Calculated properties

formula, symmetry, case, functional, result
ScNiAl2, Cmcm, -, BEEF-vdW, DOS within ~0.2 eV of E_F 0.453 states/eV per atom
TiMo3S4Te4, P3m1, "+1% uniaxial strain along [11-20], other dimensions held", r2SCAN+D3(BJ), DOS within ~0.4 eV of E_F 0.326 states/eV per atom; E_strain 0.866 meV per atom; uniaxial stress (tension positive) 1.343 GPa